Computed values

Ru (0001), bare, reaction RuCpEt(CO)2 → Ru(C5H5)Et(CO)* + CO* (RuCpEt(CO)2 = dicarbonyl(cyclopentadienyl)(ethyl)ruthenium) at a full inhibitor layer of aniline (bound by aniline → C6H6N* + ½ H2; 1.9 per nm²), 10 Pa gas pressure, 1.57 nm² cell by transition-state theory on optB88-vdW//r2SCAN+rVV10 (remark: not checked against measurements; the inhibitors move aside, over an unknown barrier; with estimated vibrations) => log10(k/s⁻¹) from the adsorbed state at 250 °C 12.2
H–Si(100)(2×1) with one Si–H bond per dimer atom, gain peak (mostly the Si-H stretch of SiH bonded to three Si) in the infrared difference spectrum (after less before, reacting groups only, field normal to the surface, 20 cm-1 line width) of the step Si-H* + HfI4 → Si-HfI3* + HI, simulation cell of 1.2 nm² by r2SCAN+rVV10 (remark: the product may have lower forms) => vibrational frequency in the harmonic approximation 2182 1/cm
dissociative electron attachment to gas-phase ReBr₃ yielding Br⁻ and ReBr₂ by CCSD(T)//ωB97X-D3(BJ) (remark: not checked against measurements) => reaction threshold energy from thermochemistry at 0 K -0.67 eV
corundum (aluminum oxide), aluminum monovacancy, spin magnetic moments of 2 and 1 μB in charge states -1 and -2, respectively, metastable in charge state -1 by HSE (remark: the carrier changes its orbital on the way; from an extrapolated curve; such barriers missed their lab check, and real ones can be far lower) => classical hole-capture energy barrier from the crossing of the configuration-coordinate curves, initial charge -2 0.05 eV
bcc Mo(110) / about 10 Å of melt-quenched Ta / bcc Mo(110) junction, ensemble mean of 2 small samples, stack listed upward from the bottom, close-packed rows parallel by r2SCAN + Landauer transport (remark: this method missed its lab check on sharp joins of pure metals; a learned potential made the glass; the film has at least partly crystallized) => ASR (area-specific resistance) 1.34 fΩ m²
oxidative addition reaction Ir(acac)(g) + SiH₂Cl₂(g) → Ir(SiH₂Cl)(acac)Cl(g), acac: acetylacetonate by ωB97M-V//ωB97X-D3(BJ) (remark: this method missed its lab check on transition metals' reaction enthalpies) => ΔH of reaction at 298 K -241.4 kJ mol⁻¹, ΔG_r at 1 bar and 100 °C -179.9 kJ mol⁻¹, ΔG_r at 1 bar and 200 °C -162.1 kJ mol⁻¹, ΔG_r at 1 bar and 300 °C -144.4 kJ mol⁻¹, ΔG_r at 1 bar and 400 °C -126.7 kJ mol⁻¹
an isolated pair of neutral Ca and Ga atoms, lowest electronic state found, head-on collision, by centre-of-mass energy by scalar-relativistic r2SCAN (remark: not checked against measurements) => closest-approach distance at 1 eV 2.091 angstrom, closest-approach distance at 3 eV 1.899 angstrom, closest-approach distance at 10 eV 1.591 angstrom, closest-approach distance at 30 eV 1.292 angstrom, closest-approach distance at 100 eV 0.993 angstrom, closest-approach distance at 300 eV 0.736 angstrom
SrTiO₃-based perovskite alloy with 1 Ga on the Ti sublattice and 1 F on the O sublattice per 4 formula units, min-energy config. found, stress = 0, SG Pm, axes a_pc ≤ b_pc ≤ c_pc by LDA (remark: not checked against measurements; the cell is polar, so this may be a frozen ferroelectric's response; omits the quantum motion that keeps real SrTiO3 non-polar; includes local shifts around the defects) => P_ion (formal charges) 7.4 μC/cm²
bare TiN(100), surface Ti atom (bonded to 5 N, and to Cl of the adsorbate; 0.1 Å above the adsorbate-free surface's top heavy atom) beside the adsorbed product of the step HfCl4 → HfCl3* + Cl*, coverage 0.86 per nm² by PBEsol ΔSCF on r2SCAN+rVV10 geometries (remark: its lab check passed, but had no case like this; the program warned about the relaxation's electronic state; the product may have lower forms) => Ti 2p3/2 chemical shift referenced to the substrate's own Ti 2p3/2 line 0.43 eV
ordered Ga₀.₁₂₅Al₀.₈₇₅N (Cm, monoclinic), molybdenum interstitial, ordered alloy by HSE (remark: a lower state may be missing; less sure for a partly filled d or f shell; a charge may not be stable; the host's gap may be too narrow; this method missed its lab check) => (0/−2) charge transition level above the VBM 5.11 eV, (0/−2) charge transition level below the CBM 0.12 eV
hexagonal lanthana, silver interstitial, μ_i = μ_i(pure element) for every species by HSE (remark: a lower state may be missing; not checked against measurements) => formation energy (E_F = E_g/2) 3.42 eV, favoured charge state with the Fermi energy at the middle of the band gap 1 e, defect formation energy at the valence band maximum (q = +3) -0.51 eV, defect formation energy at the valence band maximum (q = +2) 0.02 eV, defect formation energy at the valence band maximum (q = +1) 0.79 eV, defect formation energy at the valence band maximum (q = -1) 8.77 eV
clean (110) surface of RuAl, Si atom (in ClSi; bonded to Cl, and to 2 Ru and Al of the surface) of reacted SiCl2 (split into ClSi (on Al and Ru) and Cl (on Al and Ru)), surface concentration Γ = 1.00 nm⁻² by r2SCAN+rVV10 (remark: other products may be lower) => r(Si-Cl) 2.05 angstrom, shortest Si–Ru bond length to the surface 2.26 angstrom, maximum bond length r_max(Si–Ru_surf) 2.27 angstrom, interatomic distance of the Si-Al bond (adsorbate to substrate) 2.69 angstrom, vertical position with respect to the top non-H surface atom prior to adsorption 1.7 angstrom